| Formula | Symmetry | System | Functional | Remark | Result |
|---|---|---|---|---|---|
| SrAuO2 | R-3m | - | HSE03 | doubtful: the cell isn't fully relaxed | near-Fermi-level density of states (DOS, window half-width ≈ 0.4 eV) 0.935 states/eV per atom |
| Pt8B3C | No. 89 | cell parameters taken from Fe8B3C | HSE06 hybrid DFT | - | near-Fermi-level density of states (DOS, window half-width ≈ 0.4 eV) 0.295 states/eV per atom |
| FeCo2AlC | No. 123 | - | r2SCAN+rVV10 | - | near-Fermi-level density of states (DOS, window half-width ≈ 0.4 eV) 0.559 states/eV per atom; spin polarisation near the Fermi level -33.25 %; highest spin magnetic moment among all atomic sites 2.098 μB |
| Ti6Nb2MoNi3 | Cmmm | - | GGA-PBEsol | doubtful: it relaxed to a cell whose proportions differ from the given one's by over 8% | near-Fermi-level density of states (DOS, window half-width ≈ 0.4 eV) 1.059 states/eV per atom; Voigt–Reuss–Hill shear modulus 51.55 GPa; Hill-averaged Young's modulus 139.8 GPa; highest phonon frequency at q = 0 for the cell used in the calculation 283.9 1/cm; energy of mixing ΔE_mix (reference states: Ti2NbNi and Ti2MoNi, both in space group P4/mmm) 7.775 meV atom⁻¹; Poisson's ratio (Voigt–Reuss–Hill average) 0.356 |
| Ti2NiAl8 | P4/mmm | - | r2SCAN+SOC | - | near-Fermi-level density of states (DOS, window half-width ≈ 0.4 eV) 0.451 states/eV per atom |
| CaZn2AlGa | F222 | - | GGA-PBEsol | - | near-Fermi-level density of states (DOS, window half-width ≈ 0.4 eV) 0.345 states/eV per atom; highest phonon frequency at q = 0 for the cell used in the calculation 275.7 1/cm; energy of mixing ΔE_mix (reference states: CaZn2Al2 and CaZn2Ga2, both in space group I4/mmm) -3.016 meV atom⁻¹ |
| Ti8Fe2ZnCd | No. 139 | - | HISS | - | near-Fermi-level density of states (DOS, window half-width ≈ 0.4 eV) 0.467 states/eV per atom |
| SiSe2 | No. 205 | - | MS1 | - | near-Fermi-level density of states (DOS, window half-width ≈ 0.4 eV) 0.307 states/eV per atom |
| YSc3C2 | No. 166 | - | r2SCAN meta-GGA | - | near-Fermi-level density of states (DOS, window half-width ≈ 0.4 eV) 0.671 states/eV per atom; highest phonon frequency at q = 0 for the cell used in the calculation 568.4 1/cm; energy of mixing ΔE_mix (reference states: Y2C and Sc2C, both in space group R-3m) 19.82 meV atom⁻¹ |
| Sc5FePo6 | No. 162 | - | PBEsol+SOC | not the ground state | near-Fermi-level density of states (DOS, window half-width ≈ 0.4 eV) 0.886 states/eV per atom; highest spin magnetic moment among all atomic sites 2.699 μB; largest absolute orbital contribution to an atom's magnetic moment 0.191 μB |
| Y6NbO12 | No. 148 | - | HSE06 hybrid DFT | - | near-Fermi-level density of states (DOS, window half-width ≈ 0.4 eV) 0.454 states/eV per atom |
| Hf4Sn2Bi5Sb | No. 42 | - | HSE06 hybrid DFT | - | near-Fermi-level density of states (DOS, window half-width ≈ 0.4 eV) 0.330 states/eV per atom; energy of mixing ΔE_mix (reference states: Hf2SnSb3 and Hf2SnBi3, both in space group P-4m2) 11.72 meV atom⁻¹ |
| V9Ti2Re | No. 65 | - | r2SCAN meta-GGA | - | near-Fermi-level density of states (DOS, window half-width ≈ 0.4 eV) 1.400 states/eV per atom |
| La6P2Se3S | C2 | - | BEEF-vdW | - | near-Fermi-level density of states (DOS, window half-width ≈ 0.4 eV) 0.561 states/eV per atom |
| Ti2Bi5S12 | No. 12 | - | r2SCAN meta-GGA | - | near-Fermi-level density of states (DOS, window half-width ≈ 0.4 eV) 0.430 states/eV per atom |
| NaTiFeBiO6 | No. 146 | - | r2SCAN meta-GGA | - | near-Fermi-level density of states (DOS, window half-width ≈ 0.4 eV) 0.208 states/eV per atom; spin polarisation near the Fermi level 98.73 %; highest phonon frequency at q = 0 for the cell used in the calculation 757.9 1/cm; highest spin magnetic moment among all atomic sites 3.346 μB |